Simulation summary

According to r²SCAN, W on Ta's site in TiTaN2 (I41/amd) (an ordered alloy) (remark: not checked against measurements) has a solution energy (against bulk W and bulk Ta) of 1.98 eV.